| formula | space group | functional | result |
|---|---|---|---|
| ordered NiGe0.25Si0.75 | P21/m, monoclinic | DFT-r2SCAN | root-mean-square displacement of Ni along one axis at 0 K 0.040 Å; root-mean-square displacement of Ge along one axis at 0 K 0.038 Å; root-mean-square displacement of Si along one axis at 0 K 0.047 Å |
| M-fergusonite praseodymium orthoniobate | - | DFT-r2SCAN | root-mean-square displacement of Pr along one axis at 0 K 0.032 Å; root-mean-square displacement of Nb along one axis at 0 K 0.034 Å; root-mean-square displacement of O along one axis at 0 K 0.059 Å |
| lithium cesium chromate (CsLiCrO4) | P21/c, monoclinic | DFT-r2SCAN | root-mean-square displacement of Cs along one axis at 0 K 0.051 Å; root-mean-square displacement of Li along one axis at 0 K 0.084 Å; root-mean-square displacement of Cr along one axis at 0 K 0.046 Å; root-mean-square displacement of O along one axis at 0 K 0.075 Å |
| lead tin telluride (PbSnTe2) | R-3m, rhombohedral | r²SCAN+rVV10 | root-mean-square displacement of Pb along one axis at 0 K 0.042 Å; root-mean-square displacement of Sn along one axis at 0 K 0.048 Å; root-mean-square displacement of Te along one axis at 0 K 0.042 Å |
| KCuSe | P63/mmc | DFT-r2SCAN | root-mean-square displacement of K along one axis at 0 K 0.062 Å; root-mean-square displacement of Cu along one axis at 0 K 0.050 Å; root-mean-square displacement of Se along one axis at 0 K 0.046 Å |
| nickel zirconium fluoride (NiZrF6) | R-3, rhombohedral | r²SCAN+U | root-mean-square displacement of Ni along one axis at 0 K 0.041 Å; root-mean-square displacement of Zr along one axis at 0 K 0.036 Å; root-mean-square displacement of F along one axis at 0 K 0.068 Å |
| barium terbium palladium oxide (BaTb2PdO5) | P4/mbm, tetragonal | DFT-r2SCAN | root-mean-square displacement of Ba along one axis at 0 K 0.037 Å; root-mean-square displacement of Tb along one axis at 0 K 0.030 Å; root-mean-square displacement of Pd along one axis at 0 K 0.031 Å; root-mean-square displacement of O along one axis at 0 K 0.060 Å |
| In2(N2H6)F8·2H2O | P-1, triclinic | r²SCAN+rVV10 | root-mean-square displacement of N along one axis at 0 K 0.066 Å; root-mean-square displacement of H along one axis at 0 K 0.131 Å; root-mean-square displacement of In along one axis at 0 K 0.037 Å; root-mean-square displacement of O along one axis at 0 K 0.068 Å; root-mean-square displacement of F along one axis at 0 K 0.070 Å |
| sodium yttrium oxide (NaYO2) | C2/c, monoclinic | DFT-r2SCAN | root-mean-square displacement of Na along one axis at 0 K 0.065 Å; root-mean-square displacement of Y along one axis at 0 K 0.034 Å; root-mean-square displacement of O along one axis at 0 K 0.056 Å |
| Mo2CoB2 | Immm | DFT-r2SCAN | root-mean-square displacement of Mo along one axis at 0 K 0.029 Å; root-mean-square displacement of Co along one axis at 0 K 0.036 Å; root-mean-square displacement of B along one axis at 0 K 0.055 Å |
| barium magnesium silicide (Ba3MgSi2) | Ibam, orthorhombic | DFT-r2SCAN | root-mean-square displacement of Ba along one axis at 0 K 0.045 Å; root-mean-square displacement of Mg along one axis at 0 K 0.064 Å; root-mean-square displacement of Si along one axis at 0 K 0.060 Å |
| calcium aluminum nitride (Ca3AlN3) | P21/c, monoclinic | DFT-r2SCAN | root-mean-square displacement of Ca along one axis at 0 K 0.049 Å; root-mean-square displacement of Al along one axis at 0 K 0.043 Å; root-mean-square displacement of N along one axis at 0 K 0.059 Å |